CdIn39Bi39O(001) (Pm, no. 6)
functional: PET-MAD
machine learning force field (MLFF) energy of nondissociative H2O adsorption at MLFF-relaxed geometries: -0.51 eV

Ir2Mo3O12(210) (P213, no. 198)
functional: PET-MAD
machine learning force field (MLFF) energy of nondissociative H2O adsorption at MLFF-relaxed geometries: -0.81 eV